Q: What does r2SCAN give for a (110) slab of AlMgNO [Pca2_1] (top layer AlN, then MgO, from the bulk band edges)?
A: The ionization potential is 5.58 eV.

Q: What does r2SCAN give for a (100) slab of RhSi3Th [I4mm] (top layer RhSi3Th, then RhSi3Th)?
A: The work function is 3.93 eV.

Task: estimate the r2SCAN with HSE06 band edges result for S_{O} in Li2O7W2 [P-1] (2i site at (0.08, 0.71, 0.87), under the growth conditions most favorable for the defect) (remark: further charges may be stable).
Answer: formation energy with Fermi level in mid gap 1.08 eV

Task: estimate the r2SCAN+rVV10 with HSE06 band edges result for F_{Se} in Cl2Hg3Se2 [I2_13] (in the growth regime where the defect forms most readily).
Answer: formation energy with Fermi level at valence band top (charge +1) -0.78 eV and formation energy with Fermi level at valence band top (charge -1) 3.23 eV

Q: What does r2SCAN give for a (0001) slab of Ba3O9Y4 [R32] (top layer Y, then 3 O, from the bulk band edges)?
A: The electron affinity is -1.63 eV.

Q: What does r2SCAN give for V_{In}⁰ in In9Ni13 [C2/m] (2b site (0, 0.5, 0), under In-rich conditions) (remark: ends as Ni on In's site beside a vacancy of Ni)?
A: The unrelaxed formation energy is 2.45 eV and the change of net moment is 0.0 μB.

Q: What does r2SCAN+rVV10 give for AgC2O2 [P21/c]?
A: The energy of formation is -0.40 eV per atom.

Task: estimate the r2SCAN result for the (101) surface of Ca2Ir2In [Immm] (ending in half a plane of In over Ca).
Answer: tensile surface stress averaged over directions 2.1 N/m

Task: estimate the r2SCAN+rVV10 result for Ba8IrRh2 [C2/m].
Answer: layer spacing in the crystal 7.47 Å and shortest contact between layers 4.34 Å

Task: estimate the r2SCAN+rVV10 result for a (100) slab of O5PdTe2 [C2/c] (top layer Te, then 2 O).
Answer: surface energy 0.34 J/m²

Task: estimate the r2SCAN+rVV10 result for ClH2O2Yb [P2_1/m].
Answer: exfoliation energy 50.0 meV/Å², exfoliation energy 90 meV/atom, layer ionisation energy 7.54 eV and layer electron affinity 6.84 eV

Task: estimate the r2SCAN+rVV10 with HSE06 band edges result for AlGePSr2 [P2_1/m].
Answer: p type limit above valence band -0.10 eV and n type limit below conduction band -0.67 eV

Task: estimate the r2SCAN with HSE06 band edges result for O vacancy in Pb4Zr3TiO12 [P1] (site 1a at 0.5 0.91 0.01, in the growth that favours it most) (remark: further charges may be stable).
Answer: formation energy with Fermi level at valence band top (charge +2) -3.15 eV, formation energy with Fermi level at valence band top (charge +1) -0.21 eV and formation energy with Fermi level at valence band top (charge 0) 2.57 eV

Task: estimate the r2SCAN result for a (010) slab of monoclinic CrO4Sr (top layer half a layer of O, then O, SrCrO, O, O, SrCrO, O, 2 O and O).
Answer: outer atoms move out from slab middle (O) -0.07 Å

Task: estimate the r2SCAN with HSE06 band edges result for S_{i} in SSe7Zn8 [F-43m].
Answer: transition level above valence band (+1/0) 0.31 eV and transition level below conduction band (+1/0) 2.16 eV

Q: What does r2SCAN+rVV10 with HSE06 band edges give for V_{C} in C16H12K2O6 [P2_1/c] (Wyckoff position 4e at (0.47, 0.07, 0.02), chemical potentials fixed by the host's decomposition products) (remark: Its formation energy is below zero at every Fermi level, so either the crystal takes up this defect in bulk, or a competing phase that would limit it isn't listed)?
A: The formation energy with Fermi level in mid gap is -0.19 eV.

Task: estimate the r2SCAN result for a dilute Al solute in SrCu4Sn2 [I4/mcm] (remark: it replaces Sn; with a chemical potential of -0.28 eV for the replaced atom).
Answer: heat of solution from its element -0.37 eV

Q: What does r2SCAN+U give for a configurationally random alloy of BiAl0.25Fe0.75O3 [R3c]?
A: The mean nearest neighbour distances (Fe–O) is 2.03 Å and the mean nearest neighbour distances (Al–O) is 1.95 Å.

Q: What does RPA+ on HSE06's orbitals give for interstitial magnesium (Mg_{i}) diffusion in bixbyite O3Sc2 (doubly positive) (remark: 1 of the search's elastic bands or relaxations gave no result, which could hide a lower path; this method missed its lab check)?
A: The migration barrier (in all three dimensions) is 1.63 eV.

Q: What does r2SCAN give for a (001) slab of Ge3NiY [Cmmm] (top layer NiGe2, then YGe)?
A: The work function is 5.07 eV.

Q: What does r2SCAN give for a dilute Al solute in TiSb2 [I4/mcm] (remark: it replaces Sb; with a chemical potential of -0.12 eV for the replaced atom)?
A: The heat of solution from its element is 0.62 eV.

Task: estimate the r2SCAN result for interstitial gold (Au_{i}) diffusion in zincblende BN [F-43m] (singly negative).
Answer: migration barrier (in all three dimensions) 5.45 eV

Task: estimate the HSE06 result for a (100) slab of Ba5N6Ti2 [P-1] (top layer Ba, then Ba, from the bulk band edges).
Answer: electron affinity -0.35 eV

Q: What does r2SCAN with HSE06 band edges give for La_{Ca} in CaO6TeTi [P312] (in the growth regime where the defect forms most readily)?
A: The formation energy with Fermi level in mid gap is -0.82 eV.